Relaxed structures from a DFT study of the reaction O-H* + O-Ta(NMe2)4* → (O)2Ta(NMe2)3* + HNMe2 (later ligand exchange; following O-H* + Ta(NMe2)5 → O-Ta(NMe2)4* + HNMe2; the grafted Ta is bonded to one O of the surface) on amorphous SiO2 with 4.1 OH per nm²

They can include metastable forms and reference structures, such as a clean host or a free molecule. Learned potentials proposed many of the starting structures, and made any amorphous part.

A slab (C8H35N4O60Si29Ta), relaxed in r2SCAN+rVV10 with the first 34 atoms held:
137
Lattice="12.0481 0 0 -0.1842 12.0409 0 0 0 27.5" pbc="T T F"
H 6.495 8.504 6
H 1.397 2.37 6.221
H 5.891 4.253 6.189
H 11.44 11.547 6.235
O 0.269 11.591 6.618
O 0.771 2.226 6.933
O 8.161 3.645 7.092
H 10.633 4.226 7.212
Si 6.606 3.958 7.436
Si 6.571 8.685 7.449
Si 0.771 0.764 7.654
O 7.192 10.182 7.743
H 2.94 4.14 7.884
Si 9.444 3.98 8.027
O 5.941 2.668 8.148
O 7.549 7.546 8.092
O 5.076 8.57 8.086
O 2.237 0.405 8.21
O 6.488 5.182 8.481
O 9.145 0.083 8.704
O 11.695 0.874 8.784
O 9.067 5.368 8.81
O 3.884 10.753 8.875
O 9.703 2.679 8.951
Si 7.654 6.183 8.968
Si 7.948 10.878 9
Si 3.326 0.06 9.347
Si 10.2 1.178 9.301
Si 4.285 9.267 9.312
O 8.806 9.659 9.647
O 2.968 8.441 9.835
O 6.863 11.426 10.101
O 5.329 9.28 10.562
O 2.308 11.819 10.685
Si 3.02 4.299 9.327
O 3.029 5.894 9.46
O 4.47 1.163 9.659
Si 5.365 2.512 9.668
O 4.384 3.743 9.993
O 1.803 3.6 10.139
O 7.309 6.424 10.531
Si 2.849 7.021 10.571
O 6.523 2.607 10.813
O 10.345 1.097 10.902
Si 9.189 9.468 11.218
O 1.398 6.785 11.259
O 11.713 3.294 11.517
O 10.668 9.998 11.52
Si 1.279 3.321 11.647
O 4.126 7.034 11.586
O 8.994 7.954 11.71
Si 7.105 11.491 11.704
O 9.031 3.184 11.756
Si 10.444 2.377 11.901
Si 4.963 8.403 11.914
Si 7.607 2.432 12.012
Si 7.655 7.071 11.965
Si 1.99 0.283 12.133
O 7.964 0.857 12.062
O 8.164 10.351 12.105
O 1.918 1.917 12.193
O 0.316 11.788 12.368
O 6.402 7.98 12.503
O 1.68 4.58 12.625
Si 1.158 6.132 12.731
O 5.854 11.321 12.716
Si 11.404 10.59 12.831
O 3.981 9.268 12.857
O 7.948 6.011 13.137
O 11.707 6.159 13.339
O 2.747 11.63 13.266
O 10.725 1.857 13.393
O 0.21 9.343 13.397
O 7.129 2.78 13.516
H 5.185 4.777 13.539
H 4.196 2.468 13.609
O 1.958 7.192 13.689
O 10.338 11.261 13.883
Si 3.364 10.287 13.955
H 3.716 5.394 14.318
H 2.753 3.064 14.449
Si 1.162 8.457 14.374
Si 5.96 11.281 14.364
Si 10.322 0.736 14.485
C 4.701 4.953 14.508
H 8 10.357 14.479
C 3.779 2.711 14.596
Si 8.301 6.326 14.709
O 9.714 7.141 14.739
O 6.273 0.732 14.923
O 8.798 1.076 14.899
Si 7.387 1.91 14.897
Si 11.217 6.567 14.866
O 2.289 9.495 14.882
O 7.119 10.25 14.858
O 4.563 10.719 14.936
H 5.298 5.686 15.057
H 3.752 1.787 15.178
H 7.043 8.148 15.172
N 4.59 3.714 15.253
O 7.149 7.217 15.412
O 0.164 7.743 15.431
O 8.592 4.967 15.513
O 11.325 0.804 15.754
H 7.961 4.238 15.769
O 11.295 5.292 15.856
H 10.413 4.89 15.958
H 11.394 1.638 16.222
O 7.223 2.874 16.153
H 2.452 4.513 16.185
Ta 5.342 3.421 17.032
C 2.365 4.444 17.267
H 3.939 11.971 17.307
H 1.521 3.779 17.502
H 6.394 11.988 17.646
H 3.199 1.399 17.679
H 2.094 5.437 17.652
N 5.288 1.608 17.83
H 4.871 6.298 17.828
N 3.597 3.965 17.859
H 6.521 6.927 17.908
C 4.076 0.814 17.956
N 6.376 4.831 17.967
H 7.36 1.442 18.173
H 8.391 5.401 18.205
C 6.45 0.851 18.259
H 8.095 3.662 18.305
C 5.849 6.149 18.286
C 7.687 4.639 18.563
H 3.946 0.463 18.989
H 6.338 0.53 19.302
C 3.469 3.918 19.307
H 5.747 6.277 19.373
H 2.668 3.23 19.61
H 7.632 4.719 19.657
H 3.221 4.908 19.713
H 4.398 3.581 19.77

A slab (C8H35N4O60Si29Ta), relaxed in r2SCAN+rVV10 with the first 34 atoms held:
137
Lattice="12.0481 0 0 -0.1842 12.0409 0 0 0 27.5" pbc="T T F"
H 6.495 8.504 6
H 1.397 2.37 6.221
H 5.891 4.253 6.189
H 11.44 11.547 6.235
O 0.269 11.591 6.618
O 0.771 2.226 6.933
O 8.161 3.645 7.092
H 10.633 4.226 7.212
Si 6.606 3.958 7.436
Si 6.571 8.685 7.449
Si 0.771 0.764 7.654
O 7.192 10.182 7.743
H 2.94 4.14 7.884
Si 9.444 3.98 8.027
O 5.941 2.668 8.148
O 7.549 7.546 8.092
O 5.076 8.57 8.086
O 2.237 0.405 8.21
O 6.488 5.182 8.481
O 9.145 0.083 8.704
O 11.695 0.874 8.784
O 9.067 5.368 8.81
O 3.884 10.753 8.875
O 9.703 2.679 8.951
Si 7.654 6.183 8.968
Si 7.948 10.878 9
Si 3.326 0.06 9.347
Si 10.2 1.178 9.301
Si 4.285 9.267 9.312
O 8.806 9.659 9.647
O 2.968 8.441 9.835
O 6.863 11.426 10.101
O 5.329 9.28 10.562
O 2.308 11.819 10.685
Si 3.019 4.299 9.328
O 3.026 5.894 9.462
O 4.471 1.163 9.659
Si 5.366 2.512 9.669
O 4.384 3.743 9.993
O 1.802 3.601 10.14
O 7.309 6.426 10.531
Si 2.848 7.022 10.573
O 6.525 2.609 10.813
O 10.348 1.098 10.902
Si 9.189 9.468 11.217
O 1.398 6.79 11.263
O 11.715 3.294 11.52
O 10.669 10.001 11.511
Si 1.28 3.324 11.649
O 4.127 7.034 11.587
O 8.996 7.955 11.712
Si 7.105 11.491 11.704
O 9.034 3.181 11.763
Si 10.448 2.375 11.905
Si 4.964 8.402 11.914
Si 7.609 2.43 12.012
Si 7.657 7.07 11.966
Si 1.991 0.287 12.132
O 7.968 0.855 12.054
O 8.163 10.35 12.106
O 1.922 1.92 12.191
O 0.315 11.795 12.364
O 6.403 7.979 12.504
O 1.679 4.583 12.626
Si 1.158 6.134 12.735
O 5.854 11.322 12.716
Si 11.406 10.592 12.82
O 3.98 9.268 12.856
O 7.952 6.008 13.134
O 11.707 6.167 13.343
O 2.747 11.633 13.265
O 10.734 1.853 13.397
O 0.222 9.348 13.378
O 7.129 2.768 13.517
H 5.218 4.776 13.515
H 4.219 2.47 13.59
O 1.959 7.192 13.695
O 10.339 11.252 13.879
Si 3.365 10.289 13.952
H 3.739 5.391 14.276
H 2.774 3.074 14.425
Si 1.163 8.464 14.365
H 7.982 10.325 14.419
Si 5.959 11.278 14.365
Si 10.319 0.737 14.48
C 4.724 4.956 14.478
C 3.799 2.718 14.574
Si 8.31 6.306 14.709
O 9.714 7.138 14.744
O 7.121 10.246 14.85
O 6.265 0.727 14.93
O 8.786 1.04 14.88
Si 7.387 1.897 14.898
Si 11.221 6.577 14.872
O 2.286 9.504 14.881
O 4.562 10.715 14.936
H 5.313 5.694 15.029
H 3.767 1.795 15.159
N 4.612 3.721 15.229
H 7.041 8.117 15.179
O 7.154 7.187 15.422
O 0.156 7.771 15.426
O 8.615 4.942 15.494
O 11.321 0.941 15.736
H 7.987 4.217 15.762
O 11.344 5.326 15.88
H 10.51 4.836 15.962
H 2.486 4.564 16.136
O 7.233 2.86 16.154
H 11.326 0.281 16.431
Ta 5.348 3.432 17.015
C 2.378 4.479 17.215
H 3.906 11.994 17.306
H 1.532 3.808 17.421
H 3.179 1.438 17.647
H 2.099 5.466 17.61
H 6.344 11.98 17.675
N 5.266 1.623 17.823
N 3.603 3.997 17.823
H 4.896 6.311 17.836
C 4.045 0.846 17.944
H 6.549 6.928 17.933
N 6.392 4.834 17.954
H 7.334 1.433 18.171
H 8.409 5.396 18.194
C 6.415 0.857 18.269
H 8.11 3.658 18.272
C 5.87 6.148 18.295
C 7.704 4.631 18.544
H 3.896 0.509 18.979
H 6.298 0.561 19.319
C 3.456 3.952 19.269
H 5.766 6.258 19.383
H 2.645 3.27 19.562
H 7.652 4.697 19.64
H 4.376 3.61 19.746
H 3.209 4.943 19.67

A slab (C8H35N4O60Si29Ta), relaxed in r2SCAN+rVV10 with the first 34 atoms held:
137
Lattice="12.0481 0 0 -0.1842 12.0409 0 0 0 27.5" pbc="T T F"
H 6.495 8.504 6
H 1.397 2.37 6.221
H 5.891 4.253 6.189
H 11.44 11.547 6.235
O 0.269 11.591 6.618
O 0.771 2.226 6.933
O 8.161 3.645 7.092
H 10.633 4.226 7.212
Si 6.606 3.958 7.436
Si 6.571 8.685 7.449
Si 0.771 0.764 7.654
O 7.192 10.182 7.743
H 2.94 4.14 7.884
Si 9.444 3.98 8.027
O 5.941 2.668 8.148
O 7.549 7.546 8.092
O 5.076 8.57 8.086
O 2.237 0.405 8.21
O 6.488 5.182 8.481
O 9.145 0.083 8.704
O 11.695 0.874 8.784
O 9.067 5.368 8.81
O 3.884 10.753 8.875
O 9.703 2.679 8.951
Si 7.654 6.183 8.968
Si 7.948 10.878 9
Si 3.326 0.06 9.347
Si 10.2 1.178 9.301
Si 4.285 9.267 9.312
O 8.806 9.659 9.647
O 2.968 8.441 9.835
O 6.863 11.426 10.101
O 5.329 9.28 10.562
O 2.308 11.819 10.685
Si 3.004 4.29 9.329
O 2.98 5.886 9.456
O 4.471 1.168 9.663
Si 5.364 2.522 9.677
O 4.382 3.756 9.984
O 1.805 3.564 10.148
O 7.33 6.439 10.529
Si 2.842 7.017 10.57
O 10.321 1.079 10.906
O 6.504 2.642 10.851
Si 9.22 9.503 11.209
O 1.4 6.79 11.282
O 10.705 10.029 11.489
O 11.732 3.235 11.553
O 4.144 7.009 11.554
Si 1.302 3.288 11.667
O 9.025 7.992 11.71
Si 7.094 11.476 11.705
O 9.03 3.172 11.764
Si 10.436 2.35 11.913
Si 7.679 7.117 11.945
Si 4.958 8.386 11.902
Si 7.595 2.444 12.046
O 7.89 0.863 12.088
O 8.211 10.393 12.098
Si 2.027 0.272 12.151
O 1.972 1.906 12.227
O 0.344 11.796 12.393
O 6.411 7.996 12.481
O 1.684 4.561 12.625
Si 1.15 6.102 12.737
O 5.841 11.218 12.692
O 3.933 9.208 12.839
Si 11.441 10.579 12.818
O 8.023 6.08 13.121
O 11.681 6.11 13.332
O 2.774 11.589 13.272
O 10.67 1.831 13.416
O 0.221 9.306 13.36
H 5.205 4.744 13.484
O 7.22 2.791 13.598
O 1.927 7.146 13.725
O 10.391 11.217 13.904
Si 3.35 10.224 13.956
H 4.286 2.578 14.177
H 3.762 5.392 14.262
Si 5.932 11.227 14.341
C 4.809 5.12 14.443
Si 1.129 8.422 14.378
Si 10.297 0.689 14.488
H 5.342 6.033 14.709
Si 8.183 6.415 14.714
H 8.05 10.64 14.666
O 6.186 0.7 14.831
O 8.732 0.843 14.843
H 7.527 4.339 14.751
Si 7.379 1.785 14.933
Si 11.315 6.4 14.92
O 2.255 9.463 14.888
O 7.17 10.297 14.863
O 4.578 10.595 14.926
O 9.742 6.676 15.038
H 2.99 3.332 15.11
H 7.307 8.541 15.06
C 4.04 3.005 15.162
O 7.272 7.593 15.275
O 7.669 5.034 15.42
O 0.089 7.733 15.414
N 4.905 4.125 15.492
O 11.251 0.996 15.76
H 11.42 4.325 15.817
H 4.126 2.21 15.901
O 11.832 5.191 15.857
O 7.313 2.623 16.25
H 4.388 7.459 16.506
H 11.092 0.543 16.589
H 3.635 5.86 16.687
H 9.33 3.86 16.993
Ta 6.199 4.169 17.084
C 4.27 6.595 17.176
N 5.565 6.029 17.53
H 6.333 7.989 17.609
C 9.203 4.177 18.028
H 3.325 4.161 18.094
H 3.756 6.955 18.079
N 5.081 3.018 18.225
H 9.761 5.114 18.179
C 6.337 7.067 18.201
H 3.061 2.419 18.261
N 7.801 4.323 18.335
H 7.37 6.759 18.34
H 5.029 0.915 18.402
H 6.636 1.651 18.557
C 3.697 3.258 18.575
H 9.672 3.419 18.675
C 5.581 1.781 18.795
H 5.9 7.302 19.182
H 3.579 3.372 19.662
C 7.609 4.582 19.749
H 5.465 1.781 19.888
H 6.551 4.718 19.979
H 8.145 5.483 20.082
H 7.986 3.743 20.352

A slab (C8H35N4O60Si29Ta), relaxed in r2SCAN+rVV10 with the first 34 atoms held:
137
Lattice="12.0481 0 0 -0.1842 12.0409 0 0 0 27.5" pbc="T T F"
H 6.495 8.504 6
H 1.397 2.37 6.221
H 5.891 4.253 6.189
H 11.44 11.547 6.236
O 0.269 11.59 6.618
O 0.771 2.226 6.933
O 8.161 3.645 7.092
H 10.634 4.226 7.212
Si 6.606 3.958 7.436
Si 6.571 8.685 7.449
Si 0.771 0.764 7.654
O 7.192 10.182 7.744
H 2.94 4.14 7.884
Si 9.444 3.98 8.027
O 5.941 2.668 8.148
O 7.549 7.546 8.092
O 5.076 8.57 8.086
O 2.237 0.405 8.21
O 6.488 5.182 8.481
O 9.145 0.083 8.704
O 11.695 0.874 8.784
O 9.067 5.368 8.81
O 3.884 10.753 8.875
O 9.703 2.679 8.951
Si 7.654 6.183 8.968
Si 7.948 10.878 9
Si 3.326 0.06 9.346
Si 10.2 1.178 9.301
Si 4.285 9.267 9.312
O 8.806 9.659 9.647
O 2.968 8.441 9.835
O 6.863 11.426 10.101
O 5.329 9.28 10.562
O 2.308 11.819 10.685
Si 3.019 4.298 9.328
O 3.027 5.893 9.46
O 4.471 1.163 9.659
Si 5.365 2.512 9.669
O 4.384 3.743 9.993
O 1.803 3.598 10.14
O 7.309 6.425 10.53
Si 2.85 7.021 10.572
O 6.523 2.609 10.813
O 10.346 1.097 10.902
Si 9.19 9.468 11.218
O 1.4 6.785 11.261
O 11.715 3.293 11.521
O 10.669 9.998 11.518
Si 1.281 3.32 11.65
O 4.127 7.033 11.586
O 8.994 7.955 11.712
Si 7.105 11.491 11.704
O 9.032 3.184 11.759
Si 10.445 2.376 11.902
Si 4.963 8.402 11.914
Si 7.607 2.433 12.012
Si 7.654 7.071 11.965
Si 1.991 0.282 12.133
O 7.963 0.858 12.061
O 8.166 10.352 12.105
O 1.921 1.917 12.196
O 0.317 11.788 12.368
O 6.403 7.98 12.504
O 1.684 4.578 12.627
Si 1.161 6.13 12.733
O 5.854 11.319 12.715
Si 11.406 10.588 12.829
O 3.979 9.266 12.857
O 7.945 6.009 13.135
O 11.71 6.155 13.34
O 2.747 11.629 13.266
O 10.724 1.854 13.394
O 0.214 9.34 13.393
O 7.127 2.778 13.516
H 5.125 4.78 13.607
H 4.159 2.459 13.662
O 1.959 7.189 13.693
O 10.341 11.256 13.883
Si 3.363 10.285 13.954
H 3.678 5.386 14.436
Si 1.162 8.456 14.373
Si 5.959 11.279 14.364
Si 10.321 0.731 14.484
H 2.724 3.051 14.518
H 7.999 10.356 14.483
C 4.666 4.939 14.592
C 3.751 2.693 14.655
Si 8.301 6.32 14.707
O 9.713 7.137 14.738
O 6.27 0.732 14.922
O 8.795 1.066 14.893
Si 7.388 1.906 14.895
Si 11.216 6.566 14.865
O 2.289 9.494 14.883
O 7.118 10.249 14.86
O 4.562 10.716 14.935
H 5.28 5.659 15.139
H 3.725 1.762 15.227
H 7.038 8.137 15.176
N 4.57 3.686 15.316
O 7.148 7.206 15.416
O 0.162 7.744 15.429
O 8.595 4.96 15.508
O 11.32 0.801 15.755
H 7.964 4.232 15.766
O 11.296 5.293 15.858
H 10.416 4.888 15.959
H 11.396 1.639 16.217
O 7.233 2.867 16.153
H 2.445 4.454 16.312
Ta 5.365 3.381 17.074
H 4.03 11.914 17.329
C 2.384 4.37 17.394
H 1.547 3.701 17.642
H 6.503 11.978 17.623
H 3.273 1.316 17.755
H 2.124 5.358 17.8
N 5.359 1.563 17.862
H 4.855 6.232 17.897
H 6.491 6.902 17.916
C 4.167 0.742 17.998
N 3.63 3.883 17.95
N 6.401 4.804 17.989
H 7.439 1.438 18.175
H 8.406 5.42 18.186
C 6.545 0.823 18.257
H 8.154 3.675 18.28
C 5.852 6.11 18.32
C 7.729 4.64 18.554
H 4.068 0.367 19.026
H 6.454 0.478 19.295
C 3.534 3.805 19.399
H 5.786 6.242 19.409
H 7.697 4.712 19.649
H 2.736 3.114 19.705
H 4.471 3.454 19.834
H 3.3 4.787 19.832

A slab (C6H28N3O60Si29Ta), relaxed in r2SCAN+rVV10 with the first 34 atoms held:
127
Lattice="12.0481 0 0 -0.1842 12.0409 0 0 0 27.5" pbc="T T F"
H 6.495 8.504 6
H 1.397 2.37 6.221
H 5.891 4.253 6.189
H 11.44 11.547 6.236
O 0.269 11.59 6.618
O 0.771 2.226 6.933
O 8.161 3.645 7.092
H 10.634 4.226 7.212
Si 6.606 3.958 7.436
Si 6.571 8.685 7.449
Si 0.771 0.764 7.654
O 7.192 10.182 7.744
H 2.94 4.14 7.884
Si 9.444 3.98 8.027
O 5.941 2.668 8.148
O 7.549 7.546 8.092
O 5.076 8.57 8.086
O 2.237 0.405 8.21
O 6.488 5.182 8.481
O 9.145 0.083 8.704
O 11.695 0.874 8.784
O 9.067 5.368 8.81
O 3.884 10.753 8.875
O 9.703 2.679 8.951
Si 7.654 6.183 8.968
Si 7.948 10.878 9
Si 3.326 0.06 9.346
Si 10.2 1.178 9.301
Si 4.285 9.267 9.312
O 8.806 9.659 9.647
O 2.968 8.441 9.835
O 6.863 11.426 10.101
O 5.329 9.28 10.562
O 2.308 11.819 10.685
Si 3.03 4.302 9.33
O 3.056 5.896 9.463
O 4.475 1.159 9.66
Si 5.369 2.507 9.662
O 4.39 3.737 9.999
O 1.811 3.617 10.151
O 7.319 6.45 10.525
Si 2.856 7.023 10.573
O 6.564 2.612 10.765
O 10.336 1.064 10.899
O 1.398 6.786 11.24
Si 9.178 9.477 11.224
O 11.73 3.242 11.513
O 10.647 10.038 11.511
O 4.123 7.045 11.599
Si 1.294 3.323 11.659
O 9.005 7.965 11.739
Si 7.086 11.497 11.708
O 9.07 3.16 11.819
Si 10.481 2.313 11.914
Si 4.973 8.407 11.927
O 7.978 0.856 12.041
Si 7.609 2.421 11.988
Si 7.669 7.072 11.974
Si 1.995 0.297 12.131
O 8.126 10.336 12.111
O 1.969 1.937 12.206
O 0.301 11.842 12.341
O 6.407 7.956 12.52
O 1.63 4.595 12.636
Si 1.124 6.154 12.714
O 5.836 11.384 12.725
Si 11.396 10.638 12.812
O 4.01 9.28 12.881
H 4.46 3.932 13.115
O 7.972 5.946 13.07
O 11.659 6.216 13.289
O 2.729 11.626 13.261
O 10.755 1.817 13.411
O 0.231 9.4 13.353
O 7.068 2.811 13.451
H 9.381 3.91 13.578
O 1.915 7.211 13.682
H 5.441 5.219 13.812
H 3.683 5.326 13.918
O 10.329 11.279 13.873
C 4.527 4.633 13.956
Si 3.369 10.303 13.966
H 7.858 10.232 14.285
Si 1.135 8.497 14.353
Si 5.934 11.383 14.386
Si 10.248 0.731 14.506
O 9.432 4.288 14.466
H 3.602 2.148 14.634
Si 8.588 5.69 14.561
O 8.723 1.13 14.838
O 6.184 0.85 14.934
Si 7.335 1.997 14.876
Si 11.283 6.522 14.879
O 9.697 6.834 14.924
O 2.286 9.501 14.879
O 7.143 10.445 14.893
O 4.542 10.786 14.946
N 4.556 3.922 15.227
H 2.521 3.392 15.299
C 3.514 2.934 15.394
O 0.092 7.82 15.392
H 11.242 4.478 15.611
O 7.46 5.654 15.674
O 11.152 0.797 15.845
O 11.744 5.278 15.81
O 7.211 3.006 16.085
H 3.284 7.275 16.171
H 5.349 8.405 16.214
H 3.595 2.469 16.377
Ta 5.964 4.589 16.381
H 10.83 1.337 16.568
H 3.152 5.566 16.637
N 5.106 6.373 16.717
H 6.815 7.596 16.792
C 3.662 6.504 16.854
C 5.738 7.664 16.923
H 5.978 1.92 17.784
H 3.386 6.813 17.872
H 5.529 8.048 17.932
N 5.64 3.962 18.228
C 5.843 2.574 18.641
H 5.215 5.822 19.11
H 4.969 2.233 19.208
H 6.722 2.479 19.291
C 5.336 4.78 19.393
H 4.414 4.433 19.876
H 6.141 4.709 20.136

A slab (C6H28N3O60Si29Ta), relaxed in r2SCAN+rVV10 with the first 34 atoms held:
127
Lattice="12.0481 0 0 -0.1842 12.0409 0 0 0 27.5" pbc="T T F"
H 6.495 8.504 6
H 1.397 2.37 6.221
H 5.891 4.253 6.189
H 11.44 11.547 6.236
O 0.269 11.59 6.618
O 0.771 2.226 6.933
O 8.161 3.645 7.092
H 10.634 4.226 7.212
Si 6.606 3.958 7.436
Si 6.571 8.685 7.449
Si 0.771 0.764 7.654
O 7.192 10.182 7.744
H 2.94 4.14 7.884
Si 9.444 3.98 8.027
O 5.941 2.668 8.148
O 7.549 7.546 8.092
O 5.076 8.57 8.086
O 2.237 0.405 8.21
O 6.488 5.182 8.481
O 9.145 0.083 8.704
O 11.695 0.874 8.784
O 9.067 5.368 8.81
O 3.884 10.753 8.875
O 9.703 2.679 8.951
Si 7.654 6.183 8.968
Si 7.948 10.878 9
Si 3.326 0.06 9.346
Si 10.2 1.178 9.301
Si 4.285 9.267 9.312
O 8.806 9.659 9.647
O 2.968 8.441 9.835
O 6.863 11.426 10.101
O 5.329 9.28 10.562
O 2.308 11.819 10.685
Si 3.035 4.29 9.319
O 3.064 5.886 9.436
O 4.47 1.16 9.658
Si 5.367 2.506 9.661
O 4.393 3.739 9.999
O 1.819 3.572 10.114
O 7.343 6.407 10.546
Si 2.859 7.011 10.543
O 6.543 2.6 10.777
O 10.359 1.102 10.903
O 1.388 6.759 11.179
Si 9.162 9.487 11.229
O 11.743 3.284 11.505
O 10.622 10.063 11.542
Si 1.309 3.301 11.628
O 4.119 7.029 11.579
O 9.046 3.202 11.711
O 9.018 7.964 11.698
Si 7.084 11.511 11.709
Si 10.455 2.396 11.882
Si 4.977 8.385 11.914
O 7.99 0.866 12.037
Si 7.629 2.44 11.968
Si 7.701 7.06 11.983
Si 1.98 0.272 12.132
O 8.1 10.334 12.111
O 1.95 1.911 12.201
O 0.293 11.816 12.376
O 6.407 7.928 12.504
O 1.721 4.573 12.575
Si 1.151 6.107 12.646
O 5.819 11.424 12.72
O 4.024 9.248 12.89
Si 11.356 10.643 12.857
H 4.544 3.918 13.006
O 8.054 6.035 13.177
O 11.693 6.072 13.238
O 2.709 11.58 13.255
O 10.697 1.925 13.401
O 7.126 2.823 13.448
O 0.125 9.384 13.452
O 1.896 7.205 13.605
H 5.536 5.172 13.74
H 3.774 5.307 13.82
C 4.607 4.602 13.86
O 10.305 11.34 13.908
Si 3.341 10.254 13.961
Si 1.082 8.427 14.346
Si 5.878 11.422 14.376
Si 10.255 0.821 14.487
H 3.653 2.112 14.473
H 7.972 10.644 14.608
Si 8.389 6.467 14.738
O 6.159 0.885 14.927
O 8.706 1.08 14.859
Si 7.343 2.006 14.864
Si 11.465 6.201 14.873
O 8.391 8.081 14.863
H 7.586 8.616 14.869
O 2.251 9.436 14.86
O 7.073 10.455 14.904
O 4.509 10.778 14.937
H 2.568 3.353 15.134
N 4.607 3.867 15.118
O 9.903 6.044 15.13
C 3.554 2.884 15.245
O 0.084 7.629 15.357
H 11.918 4.163 15.677
O 0.247 5.047 15.657
O 7.395 5.716 15.728
O 11.231 1.091 15.756
O 7.268 3.031 16.062
H 3.113 7.146 16.136
H 3.607 2.4 16.221
Ta 5.946 4.568 16.332
H 5.147 8.352 16.294
H 3.049 5.401 16.442
H 11.077 0.606 16.568
N 4.954 6.287 16.687
C 3.502 6.336 16.766
C 5.503 7.592 17.005
H 6.59 7.577 16.985
H 5.994 1.868 17.689
H 3.163 6.538 17.792
H 5.181 7.925 18.003
N 5.581 3.891 18.157
C 5.833 2.507 18.553
H 4.97 2.127 19.112
H 5.053 5.713 19.061
H 6.713 2.434 19.205
C 5.227 4.675 19.33
H 4.32 4.273 19.799
H 6.027 4.636 20.08

A slab (C6H28N3O60Si29Ta), relaxed in r2SCAN+rVV10 with the first 34 atoms held:
127
Lattice="12.0481 0 0 -0.1842 12.0409 0 0 0 27.5" pbc="T T F"
H 6.495 8.504 6
H 1.397 2.37 6.221
H 5.891 4.253 6.189
H 11.44 11.547 6.236
O 0.269 11.59 6.618
O 0.771 2.226 6.933
O 8.161 3.645 7.092
H 10.634 4.226 7.212
Si 6.606 3.958 7.436
Si 6.571 8.685 7.449
Si 0.771 0.764 7.654
O 7.192 10.182 7.744
H 2.94 4.14 7.884
Si 9.444 3.98 8.027
O 5.941 2.668 8.148
O 7.549 7.546 8.092
O 5.076 8.57 8.086
O 2.237 0.405 8.21
O 6.488 5.182 8.481
O 9.145 0.083 8.704
O 11.695 0.874 8.784
O 9.067 5.368 8.81
O 3.884 10.753 8.875
O 9.703 2.679 8.951
Si 7.654 6.183 8.968
Si 7.948 10.878 9
Si 3.326 0.06 9.346
Si 10.2 1.178 9.301
Si 4.285 9.267 9.312
O 8.806 9.659 9.647
O 2.968 8.441 9.835
O 6.863 11.426 10.101
O 5.329 9.28 10.562
O 2.308 11.819 10.685
Si 3.021 4.302 9.33
O 3.05 5.897 9.467
O 4.471 1.159 9.657
Si 5.361 2.508 9.657
O 4.381 3.736 9.998
O 1.8 3.623 10.151
O 7.324 6.444 10.527
Si 2.855 7.025 10.574
O 6.548 2.603 10.76
O 10.354 1.097 10.899
O 1.397 6.795 11.247
Si 9.173 9.475 11.223
O 11.719 3.282 11.529
O 10.642 10.042 11.498
O 4.121 7.045 11.603
Si 1.281 3.334 11.66
O 9.01 7.963 11.741
Si 7.093 11.505 11.708
O 9.043 3.181 11.755
Si 10.451 2.365 11.915
Si 4.985 8.399 11.927
O 7.999 0.858 12.021
Si 7.618 2.426 11.96
Si 7.686 7.052 11.976
Si 1.993 0.307 12.125
O 8.117 10.329 12.113
O 1.96 1.946 12.205
O 0.303 11.847 12.337
O 6.414 7.927 12.522
O 1.639 4.603 12.639
Si 1.128 6.158 12.718
O 5.849 11.416 12.74
Si 11.401 10.638 12.792
O 4.035 9.284 12.887
H 4.492 3.815 13.091
O 8.021 5.916 13.059
O 11.664 6.224 13.297
O 0.248 9.4 13.318
O 2.735 11.636 13.252
O 10.74 1.828 13.398
O 7.041 2.77 13.425
O 1.92 7.212 13.692
H 5.441 5.13 13.777
C 4.54 4.523 13.926
H 3.68 5.193 13.887
O 10.337 11.268 13.861
Si 3.374 10.312 13.956
Si 1.141 8.512 14.336
H 7.837 10.208 14.278
Si 5.933 11.382 14.398
Si 10.258 0.725 14.476
H 3.628 2.045 14.626
Si 8.579 5.712 14.577
O 9.377 4.287 14.73
O 8.725 1.1 14.82
Si 7.339 1.967 14.834
Si 11.285 6.561 14.877
O 9.696 6.863 14.885
O 2.289 9.514 14.868
O 7.132 10.427 14.896
O 6.186 0.841 14.99
O 4.535 10.799 14.951
N 4.587 3.821 15.204
H 2.555 3.286 15.305
C 3.55 2.829 15.388
H 8.859 3.747 15.365
O 0.087 7.863 15.384
H 11.188 4.555 15.647
O 7.378 5.739 15.63
O 11.169 0.784 15.814
O 11.737 5.33 15.83
O 7.341 3.054 16.001
H 3.116 7.097 16.179
H 5.104 8.343 16.226
Ta 5.954 4.587 16.338
H 3.647 2.365 16.369
H 10.931 1.414 16.495
H 3.084 5.379 16.623
N 4.99 6.296 16.705
H 6.626 7.617 16.771
C 3.541 6.342 16.85
C 5.55 7.62 16.921
H 6.134 1.896 17.698
H 3.256 6.621 17.873
H 5.334 7.977 17.937
N 5.713 3.917 18.181
C 5.986 2.532 18.565
H 5.135 2.143 19.137
H 5.193 5.735 19.1
H 6.877 2.465 19.202
C 5.378 4.697 19.363
H 4.485 4.289 19.852
H 6.196 4.661 20.094
